Calculated properties

deprotonation of [Ni(NH3)2(H2O)4]²⁺ in water to give [Ni(NH3)2(OH)(H2O)3]⁺ and H⁺ by PBE0-D3(BJ)/SMD//B3LYP-D4 with no outer waters and a literature proton hydration energy (remark: the same calculation in ωB97M-V/SMD missed its lab check; the method's mean absolute error on like measurements is 4.1 log units) → pKa at 25 °C 14.1